Simulation summary

Compound, Symmetry, Functional, Volume [Å³/atom]
Mo3Rh, Fm-3m, MS2, 15.2
BiCuSe3Sr, #11, r2SCAN+D3(BJ), 26.0
CdS2Se2Zn3, #6, HISS, 22.4
KRb3Se2, #115, WC, 41.0